Simulation summary

| crystal | space group | method | ρ [g/cm^3] | energy above the convex hull of competing phases [meV atom⁻¹] | crystal binding energy relative to isolated atoms [eV atom⁻¹] |
|---|---|---|---|---|---|
| Li2PdTe | F-43m | r2SCAN+rVV10 | 6.25 | 142 | 3.30 |